Calculated properties

crystal	system	functional	Re-F distance (bond that the reaction breaks) [Å]	Re-F Mayer bond order (bond that the reaction breaks)	Al-Cl distance (bond that the reaction breaks) [Å]	Al-Cl Mayer bond order (bond that the reaction breaks)	Re-Cl distance (bond that the reaction forms) [Å]	Re-Cl Mayer bond order (bond that the reaction forms)
the product complex of the gas-phase ligand exchange ReF6 + AlCl3 → ReClF5 + AlCl2F	doublet	ωB97X-D3(BJ)	3.64	0.00	3.56	0.00	2.20	1.38